## SnGe₂SeTe₂ (Cm), Ga dopant on a Ge site (Ga(Ge)) (site 1 of 2), substitution level 1/8
r2SCAN results
cell parameter a: 7.262 Å
b: 4.182 Å
lattice parameter c: 10.94 Å
average nearest-neighbor distance at the 6-coordinate dopant site: 3.027 Å
ΔV/V (per-atom volumes): -2.413 %